First-principles data

Calculations on an O atom (bonded to 2 Ga and 1 Zn; 2.94 Å from the defect) at an O vacancy (charge 0; the missing O was bonded to 2 Ga and 1 Zn; nearest metals Ga at 1.5 Å, Ga at 1.6 Å, Zn at 2.4 Å, Zn at 3.1 Å and Ga at 3.2 Å) in amorphous Ga-Zn oxide (Ga:Zn = 2:1) with HSE06 on r²SCAN geometries (remark: such values missed their lab check; a learned potential made the glass) yield a ¹⁷O QCC (C_Q) of 4.71 MHz. With HSE06-D3(BJ)//r²SCAN+rVV10, we obtain for the reaction Ge2H5* + H* → GeH2* + GeH4(g) (elimination from an adsorbed fragment; the group's GeH3 leaves with the other site's H, and its Ge atom bonds to that site) at two bonded surface atoms (Si-Ge2H5 and Si-H) on otherwise passivated Si(110):H surface (simulation box cross-sectional area: 1.25 nm2) (remark: its k-points omit Γ, so the gap may be too wide; the saddle covers only part of the step) a calculated band gap Eg of the thin slab with surface states at the transition-state geometry of 1.17 eV. Calculations on the band of the antisymmetric C-H stretch of CH3 bonded to C (the highest in wavenumber of 3 such; 2 modes per cell) at the reacting site after the step ZnEt2 → ZnEt* + Et* on Rh(111) with no preadsorbed species (computational cell 1.0 nm² in area) with rev-vdW-DF2 (remark: not checked against measurements; the product may have lower forms) yield an IR band intensity per simulation cell (electric field along the surface normal) of 12 km/mol. Calculations on the metathesis reaction BBr2CH2CH3 + Zn(C2H5)2 → BBr(CH2CH3)2 + Zn(C2H5)Br in the gas phase with ωB97X-D3(BJ) yield a B–Br interatomic distance for the bond that reacts in the first reactant of 1.91 angstrom, a Mayer bond order of the reacting B-Br bond in the first reactant of 1.33, a B partial charge in the first reactant (Hirshfeld scheme) of 0.14 e, a length of the reacting Zn–C bond in the second reactant of 1.96 angstrom, a Mayer bond order of the reacting Zn-C bond in the second reactant of 0.97 and a Hirshfeld atomic charge q(Zn) in the second reactant of 0.48 e. Calculations on an H interstitial near the SiO2/GaN(1-100) interface (on the a-SiO2 side, 0.1 Å from interface 1, bonds to N: 1 at charge +1, 1 at charge -1) with TASK (remark: one site in one model; the H stays a proton, with its electrons on the stack's own atoms; its depth differs with its charge; the same calculation in HSE06 missed its lab check) yield an effective Hubbard correlation energy U of the defect at charge 0 of 0.05 eV. Calculations on the reaction Mg* + en(g) → Mg(en)* (en = ethylenediamine) at a top Mg atom (originally bonded to 5 F) on MgF2(110) (periodic surface cell, 1.58 nm² in area) with ωB97M-V//r²SCAN+rVV10 (remark: not checked against measurements) yield a reaction energy of the ligand's uptake of -2.62 eV. With LAK on r²SCAN geometries, we obtain for an O atom (bonded to 3 Ga and 1 Zn; 3.07 Å from the defect) at an O vacancy holding one H (charge -1; as H on metal; the missing O was bonded to 2 Ga; nearest metals Ga at 1.9 Å, Ga at 2.3 Å, Zn at 2.6 Å, Ga at 2.9 Å and Zn at 3.0 Å) in amorphous mixed oxide of indium, gallium and zinc in the atomic proportions 1:4:1 (remark: such values missed their lab check; a learned potential made the glass; metals trap two of the electrons, and in HSE06 such forms are almost never as stable as charge +1) a ¹⁷O QCC (C_Q) of -1.41 MHz. With r²SCAN+rVV10 with HSE06 band edges, we obtain for an O substitutional on Te (OTe) in cubic ordered Mg0.75Cd0.25Te (P-43m, #215) (chemically ordered alloy) (remark: spin-orbit coupling matters here, and is left out; a charge may not be stable; may be too deep; the host's gap may be too narrow) a (-/2-) double acceptor level above the valence band of 2.62 eV and a (-/2-) double acceptor level below the conduction band of 0.13 eV. With r2SCAN meta-GGA, we obtain for a Si dangling bond (backed by three Si, a centre of the Pb family) near the interface of SiO2 on Si0.75Ge0.25(110) strained to the silicon lattice (0.7 Å into the Si0.75Ge0.25 from interface 2, total charge -1, reaction: Si-H + H in a bond of the channel → bare Si + H2) (remark: one path at one site in one model; the bonds that change differ from those named; the same calculation in HSE06 missed its lab check) an energy of the initial state relative to the neutral dangling bond alone, H2 in the gas and an electron at the conduction edge of Si0.75Ge0.25 of 0.81 eV and an energy of the final state relative to the neutral dangling bond alone, H2 in the gas and an electron at the conduction edge of Si0.75Ge0.25 of 0.62 eV. Calculations on Re diffusion by exchange with a vacancy in tetragonal IrO2 (iridium oxide) (P42/mnm, #136) (Ir-site substitutional–vacancy pair, vacancy also on the Ir site) with RPBE on r²SCAN geometries (remark: the same calculation in r2SCAN missed its lab check; a lower path may be missing) yield an extrinsic diffusion activation energy (fixed vacancy concentration) of 3.37 eV. Calculations on an O atom (bonded to 2 In and 2 Zn; 3.37 Å from the defect) at interstitial H (charge +1; as a hydroxyl; nearest metals Zn at 2.3 Å, In at 2.7 Å, Zn at 2.8 Å, In at 2.9 Å and Zn at 3.0 Å) in amorphous In-Zn oxide (In:Zn = 1:2) with LAK on r²SCAN geometries (remark: such values missed their lab check; a learned potential made the glass; includes a lasting rearrangement of the glass) yield a ¹⁷O QCC (C_Q) of 1.51 MHz. Calculations on the reaction Co(tmeda)Cl2* → CoCl2* + tmeda* on Si-terminated CoSi2(111) precovered with 5.4 CH3 per nm² (1.49 nm² cell, tmeda: tetramethylethylenediamine) with harmonic transition-state theory on optB88-vdW//rev-vdW-DF2 (remark: the same calculation in rev-vdW-DF2 missed its lab check on clean surfaces' barriers; the surface itself rearranges; DFT didn't follow the whole path; may be too fast, as any rise to the separated fragments isn't counted) yield a base-10 logarithm of the forward reaction rate constant in s⁻¹ at 200 °C of 1.4, a base-10 logarithm of the forward reaction rate constant in s⁻¹ at 300 °C of 3.3 and a base-10 logarithm of the forward reaction rate constant in s⁻¹ at 400 °C of 4.7.